Computed values

* hydroxylated wurtzite ZnO(0001) with a bridging OH density of 5.6 × 10¹⁴ cm⁻², C atom (in C2H5OZn; bonded to 2 H, O and C) of the adsorbed product of the step O-ZnEt* + N2O → O-Zn(OEt)* + N2 (earlier: ZnEt2 binds at O-H and loses Et as C2H6), coverage 0.92 per nm²: r²SCAN ΔSCF on r²SCAN+rVV10 geometries (remark: its lab check passed, but had no case like this; the slab has an unscreened polarization field; the slab's own field lowers the top's lines by roughly 0.2 eV against the substrate's; the product may have lower forms) binding energy E_b of the carbon 1s level with respect to the vacuum level of the surface without adsorbates (calibrated to one measured line) 289.27 eV
* amorphous InGaZnO4 with 6.9 OH per nm², C atom (bonded to 2 H, C and In) of intact adsorbed (3-dimethylaminopropyl)dimethylindium, coverage 0.86 per nm²: HSE06 ΔSCF on r²SCAN+rVV10 geometries (remark: its lab check passed, but had no case like this; one small patch, and a learned potential made the glass; the surface is metastable, as it has a lower form; partly dissociated, with a bond stretched by over 18%; a bond of the surface opens) binding energy E_b of the carbon 1s level with respect to the vacuum level of the surface without adsorbates (calibrated to one measured line) 288.34 eV
* clean TiN(100) surface, C atom (in C9H21O3Ti; bonded to H, O and 2 C; one of 3 alike) of the adsorbed product of the step Ti(OiPr)4 → Ti(OiPr)3* + OiPr*, coverage 0.86 per nm²: PBEsol ΔSCF on r²SCAN+rVV10 geometries (remark: its lab check passed, but had no case like this; not fully relaxed in its magnetic state; the product may have lower forms; the hole is probably overscreened in this small cell) C 1s core-level binding energy (CLBE, Fermi-level reference, aligned to one measured peak) 287.66 eV
* hydroxyl-terminated α-Al2O3(0001) at a bridging OH coverage of 15.3 nm⁻², C atom (in C9H24N3Zr; bonded to 3 H and C; one of 3 alike) of the adsorbed product of the step O-H* + Zr(NEtMe)4 → O-Zr(NEtMe)3* + HNEtMe, coverage 0.73 per nm²: PBEsol ΔSCF on r²SCAN+rVV10 geometries (remark: its lab check passed, but had no case like this; the product may have lower forms) binding energy E_b of the carbon 1s level with respect to the vacuum level of the surface without adsorbates (calibrated to one measured line) 288.75 eV